Simulation summary

CeMgN2 in Pnma was studied in r²SCAN shifted to the HSE06 gap, where its refractive index at 589 nm for light polarized along a equals 3.70, its refractive index at 589 nm for light polarized along b equals 4.32 and its refractive index at 589 nm for light polarized along c equals 4.37.
monoclinic C15H13Cl2N5Zn in C2/c, no. 15 was studied in r²SCAN+rVV10 shifted to the HSE06 gap, where its refractive index at 589 nm for light polarized at 21° to a equals 1.63, its refractive index at 589 nm at 33° to the c axis equals 2.10 and its refractive index at 589 nm for light polarized along b equals 2.11.
Within DFT (r2SCAN), tetragonal Y2MgRh4Ge3 in P-4m2, no. 115 is found to have a maximum ρλ over the transport axes of 19.1 ×10⁻¹⁶ Ω m².
hexagonal ordered EuI0.5Br1.5 in P6_3mc, no. 186 was studied in hybrid DFT (HSE06), where its computed bandgap equals 3.1 eV.
Within r²SCAN+U+rVV10, monoclinic CuSiF6·4H2O in P2_1/c, no. 14 is found to have a VBM offset between the two spin channels of 0.12 eV and an E_CBM(opposite spin) − E_CBM of 2.79 eV.
Within DFT (r2SCAN), cubic VMnFe2 in F-43m, no. 216 is found to have a V local moment of -1.83 Bohr magnetons and a Mn local moment of 2.79 Bohr magnetons.
Within DFT (r2SCAN), tetragonal LaMnPdGe2 in I-4m2, no. 119 is found to have a modulus of rigidity of 52.4 GPa, an elastic modulus (E) of 134 GPa, a Poisson's ratio (μ) of 0.28, a ρ_calc of 7.56 g/cc, a hydrostatic bulk modulus of 99.7 GPa and a universal anisotropy index (5G_V/GR + KV/KR − 6) of 0.16.
monoclinic CH7CuN9 in C2/c, no. 15 was studied in hybrid DFT (HSE06), where its largest unsigned sphere-projected magnetic moment among copper sites equals 0.74 Bohr magnetons.
triclinic C14H13ClN2PdS in P-1, no. 2 was studied in r²SCAN+rVV10, where its electron effective mass equals 12.00 m0.
monoclinic LiSb3O8 in P2_1/c, no. 14 was studied in hybrid DFT (HSE06), where its computed bandgap equals 3.0 eV.
tetragonal CaRuRhP2 in I-4m2, no. 119 was studied in DFT (r2SCAN), where its modulus of rigidity equals 85.9 GPa, its elastic modulus (E) equals 209 GPa, its Poisson's ratio (μ) equals 0.22, its ρ_calc equals 6.44 g/cc, its hydrostatic bulk modulus equals 112 GPa and its universal anisotropy index (5G_V/GR + KV/KR − 6) equals 0.82.
Within DFT (r2SCAN), ScV2Ru3 in P4/mmm is found to have an Im ε_inter at ħω = 0.5 eV of 64, an Im ε_inter at ħω = 0.75 eV of 49, an Im ε_inter at ħω = 1 eV of 30, an Im ε_inter at ħω = 1.25 eV of 27, an Im ε_inter at ħω = 1.5 eV of 31 and an Im ε_inter at ħω = 2 eV of 46.